Calculations on Cu2CdSnTeS3 (Cm, No. 8) with r2SCAN meta-GGA yield a theoretical density of 5.21 g/cm3, an energy relative to competing phases of 39 meV/atom and an E_coh per atom of 3.33 eV/atom.
With r2SCAN+U, we obtain for schafarzikite-type NiSb2O4 a theoretical density of 5.75 g/cm3 and an energy relative to competing phases of -28 meV/atom.
Calculations on B8 BeTe with r2SCAN+rVV10 yield a theoretical density of 5.91 g/cm3, an energy relative to competing phases of 541 meV/atom, an E_coh per atom of 3.12 eV/atom and an electronic DOS g(E_F) of 0.12 per eV per atom. Measurements on BeTe (F-43m) find a cohesive energy of 661 kJ/mol (heats of formation). Measurements on BeTe (zincblende, F-43m) find a density of 5.09 g/cm³ (calculated (X-ray) density).
With r2SCAN meta-GGA, we obtain for Ho3AsS2 (Immm, No. 71) a theoretical density of 8.09 g/cm3, an energy relative to competing phases of 0 meV/atom and an electronic DOS g(E_F) of 0.35 per eV per atom.
With OFR2, we obtain for Fe3Sn (P63/mmc) a theoretical density of 8.77 g/cm3 and an electronic DOS g(E_F) of 0.52 per eV per atom.
With DFT (PBEsol), we obtain for Ho3Sc2S7 (Cm, No. 8) a theoretical density of 5.53 g/cm3, an energy relative to competing phases of 13 meV/atom and an electronic DOS g(E_F) of 0.13 per eV per atom.
Calculations on CaReN3 (C2/c, No. 15) with r2SCAN meta-GGA yield a theoretical density of 5.75 g/cm3, an energy relative to competing phases of -44 meV/atom and an E_coh per atom of 5.46 eV/atom.
Calculations on SrAs2S4 (P1) with r2SCAN+rVV10 yield a theoretical density of 3.41 g/cm3, an energy relative to competing phases of 63 meV/atom and an E_coh per atom of 3.70 eV/atom.
Calculations on PbMnO(BO3) (Pnma, No. 62) with r2SCAN+U yield a theoretical density of 6.40 g/cm3 and an energy relative to competing phases of -29 meV/atom.
With r2SCAN+rVV10, we obtain for Zr2(AsO4)2(SO4) (Pc, No. 7) a theoretical density of 3.58 g/cm3, an energy relative to competing phases of 1 meV/atom and an E_coh per atom of 5.50 eV/atom.
With r2SCAN+rVV10, we obtain for CaB2C6 (P6/mmm, No. 191) a theoretical density of 2.17 g/cm3, an energy relative to competing phases of 38 meV/atom, an E_coh per atom of 6.99 eV/atom and an electronic DOS g(E_F) of 0.04 per eV per atom.
With r2SCAN meta-GGA, we obtain for Fe5Ir4 (I4/mmm) a theoretical density of 14.58 g/cm3, an energy relative to competing phases of 40 meV/atom, an E_coh per atom of 5.91 eV/atom and an electronic DOS g(E_F) of 0.38 per eV per atom.